[r2SCAN shifted to the HSE06 gap] C-type neodymia (remark: 4f levels left out): refractive index at long wavelengths = 1.95, electronic permittivity = 3.79, refractive index at 589 nm = 1.98, Abbe number = 37, onset of direct absorption at 1 per μm = 5.19 eV, calculated onset above band gap = 0.07 eV [expt.: refractive index 1.93 (at 589 nm, cation coordination 6, mean if anisotropic)]
[r2SCAN+U shifted to the HSE06 gap] VZrO4 [I41/a, no. 88]: refractive index at long wavelengths = 2.29, electronic permittivity = 5.24, refractive index at 589 nm = 2.41, birefringence at long wavelengths = 0.108, birefringence at 589 nm = 0.056, onset of direct absorption at 1 per μm = 2.30 eV
[r2SCAN+rVV10 shifted to the HSE06 gap] C5H4NBr3 [C2/m, no. 12]: refractive index at long wavelengths = 1.85, electronic permittivity = 3.43, refractive index at 589 nm = 1.92, birefringence at long wavelengths = 0.411, birefringence at 589 nm = 0.465, Abbe number = 16
[r2SCAN shifted to the HSE06 gap] cubic TaBiBa2O6 [Fm-3m, no. 225]: refractive index at long wavelengths = 2.18, electronic permittivity = 4.74, refractive index at 589 nm = 2.25, Abbe number = 23, onset of direct absorption at 1 per μm = 3.83 eV, calculated onset above band gap = 0.11 eV
[r2SCAN+rVV10 shifted to the HSE06 gap] HgGa2I2 [R-3m]: refractive index at long wavelengths = 3.50, electronic permittivity = 12.3, refractive index at 589 nm = 4.81, birefringence at long wavelengths = 0.672, birefringence at 589 nm = 1.556, onset of direct absorption at 1 per μm = 1.78 eV
[r2SCAN shifted to the HSE06 gap] Al2Zn3Se6 [R3, no. 146]: refractive index at long wavelengths = 2.39, electronic permittivity = 5.73, refractive index at 589 nm = 2.52, birefringence at long wavelengths = 0.026, birefringence at 589 nm = 0.031, Abbe number = 14
[r2SCAN shifted to the HSE06 gap] magnesium indium oxide [Imma, no. 74]: refractive index at long wavelengths = 1.92, electronic permittivity = 3.69, refractive index at 589 nm = 1.98, birefringence at long wavelengths = 0.044, birefringence at 589 nm = 0.047, Abbe number = 19
[r2SCAN+rVV10 shifted to the HSE06 gap] C7H12Ag3N3O6S [P-1, no. 2]: refractive index at long wavelengths = 1.87, electronic permittivity = 3.50, refractive index at 589 nm = 1.93, birefringence at long wavelengths = 0.300, birefringence at 589 nm = 0.354, Abbe number = 20
[r2SCAN shifted to the HSE06 gap+SOC] Cs2PbC2O6 [R-3m, no. 166]: refractive index at long wavelengths = 1.75, electronic permittivity = 3.06, refractive index at 589 nm = 1.78, birefringence at long wavelengths = 0.158, birefringence at 589 nm = 0.173, Abbe number = 35
[r2SCAN shifted to the HSE06 gap] Pb3Mg3(TeO6)(PO4)2 [P321]: refractive index at long wavelengths = 1.85, electronic permittivity = 3.41, refractive index at 589 nm = 1.88, birefringence at long wavelengths = 0.014, birefringence at 589 nm = 0.015, Abbe number = 36
[r2SCAN shifted to the HSE06 gap] Cu2LiNaCl4 [I-42m, no. 121]: refractive index at long wavelengths = 1.73, electronic permittivity = 3.00, refractive index at 589 nm = 1.77, birefringence at long wavelengths = 0.047, birefringence at 589 nm = 0.056, Abbe number = 29
[r2SCAN shifted to the HSE06 gap+SOC] Pb9Cl2O8F16 [R-3, no. 148]: refractive index at long wavelengths = 1.80, electronic permittivity = 3.22, refractive index at 589 nm = 1.83, birefringence at long wavelengths = 0.010, birefringence at 589 nm = 0.012, Abbe number = 35
[r2SCAN shifted to the HSE06 gap] HoNaP4O12 [P21/c, no. 14]: refractive index at long wavelengths = 1.60, electronic permittivity = 2.56, refractive index at 589 nm = 1.61, birefringence at long wavelengths = 0.030, birefringence at 589 nm = 0.031, Abbe number = 81
[r2SCAN shifted to the HSE06 gap] Sn2PdRuNb2 [I-42d, no. 122]: refractive index at long wavelengths = 4.60, electronic permittivity = 21.1, refractive index at 589 nm = 6.52, birefringence at long wavelengths = 0.005, birefringence at 589 nm = 0.026, onset of direct absorption at 1 per μm = 1.53 eV
[r2SCAN+rVV10 shifted to the HSE06 gap] Cd3SrCl8 [R-3m, no. 166]: refractive index at long wavelengths = 1.79, electronic permittivity = 3.22, refractive index at 589 nm = 1.82, birefringence at long wavelengths = 0.040, birefringence at 589 nm = 0.042, Abbe number = 38
[r2SCAN shifted to the HSE06 gap] Sr2ZrO4 [Pbam]: refractive index at long wavelengths = 1.91, electronic permittivity = 3.65, refractive index at 589 nm = 1.94, birefringence at long wavelengths = 0.048, birefringence at 589 nm = 0.053, Abbe number = 41
[r2SCAN+U+rVV10 shifted to the HSE06 gap] NiK3Rb3Br8 [R-3m, no. 166]: refractive index at long wavelengths = 1.62, electronic permittivity = 2.63, refractive index at 589 nm = 1.65, birefringence at long wavelengths = 0.004, birefringence at 589 nm = 0.004, Abbe number = 32
[r2SCAN shifted to the HSE06 gap] Bi6SeO12 [R-3, no. 148]: refractive index at long wavelengths = 2.36, electronic permittivity = 5.58, refractive index at 589 nm = 2.48, birefringence at long wavelengths = 0.144, birefringence at 589 nm = 0.180, Abbe number = 14
[r2SCAN shifted to the HSE06 gap] SmKP2S6 [P21, no. 4]: refractive index at long wavelengths = 2.25, electronic permittivity = 5.08, refractive index at 589 nm = 2.35, birefringence at long wavelengths = 0.069, birefringence at 589 nm = 0.073, Abbe number = 17
[r2SCAN shifted to the HSE06 gap] BiSmBa2O6 [R-3, no. 148]: refractive index at long wavelengths = 2.03, electronic permittivity = 4.13, refractive index at 589 nm = 2.09, birefringence at long wavelengths = 0.023, birefringence at 589 nm = 0.024, Abbe number = 25
[r2SCAN+rVV10 shifted to the HSE06 gap] FeRbTe2 [C2/c, no. 15]: refractive index at long wavelengths = 2.78, electronic permittivity = 7.71, refractive index at 589 nm = 3.45, birefringence at long wavelengths = 0.237, birefringence at 589 nm = 0.668, onset of direct absorption at 1 per μm = 1.55 eV
[r2SCAN+U+rVV10 shifted to the HSE06 gap] potassium hexachlorotungstate(IV) [C2/m, no. 12]: refractive index at long wavelengths = 1.91, electronic permittivity = 3.66, refractive index at 589 nm = 2.00, birefringence at long wavelengths = 0.041, birefringence at 589 nm = 0.071, onset of direct absorption at 1 per μm = 1.53 eV
[r2SCAN shifted to the HSE06 gap] scandium(III) selenide [R-3, no. 148]: refractive index at long wavelengths = 2.79, electronic permittivity = 7.76, refractive index at 589 nm = 3.29, birefringence at long wavelengths = 0.036, birefringence at 589 nm = 0.010, onset of direct absorption at 1 per μm = 2.20 eV
[r2SCAN shifted to the HSE06 gap] Pa2KO5F [P4/mmm, no. 123]: refractive index at long wavelengths = 1.84, electronic permittivity = 3.37, refractive index at 589 nm = 1.87, birefringence at long wavelengths = 0.138, birefringence at 589 nm = 0.148, Abbe number = 34